{"formula": "Y3Fe2Hg", "sg": "No. 123", "xc": "PBEsol", "remark": "not the ground state", "heat of formation [eV atom⁻¹]": -0.06}
{"formula": "Ti2VPt", "sg": "No. 123", "xc": "HSE06", "heat of formation [eV atom⁻¹]": -0.58}
{"formula": "TiVGe4", "sg": "No. 22", "xc": "TM", "heat of formation [eV atom⁻¹]": -0.46}
{"formula": "Ge3SSe2", "sg": "No. 12", "xc": "PET-OMat-S (machine-learned potential)", "heat of formation [eV atom⁻¹]": -0.20}
{"formula": "Sc3GaO", "sg": "No. 194", "xc": "MACE-MPA-0 (machine-learned potential)", "heat of formation [eV atom⁻¹]": -1.56}
{"formula": "Hf5ZrGa2N2", "sg": "Amm2", "xc": "r²SCAN+SOC", "heat of formation [eV atom⁻¹]": -1.14}
{"formula": "Sc2GaN3", "sg": "Pmmn", "xc": "PBEsol", "heat of formation [eV atom⁻¹]": -1.43}
{"formula": "CsAlTe2", "sg": "No. 40", "xc": "LDA+SOC", "remark": "doubtful: it includes the strain energy of another functional's geometry", "heat of formation [eV atom⁻¹]": -0.75}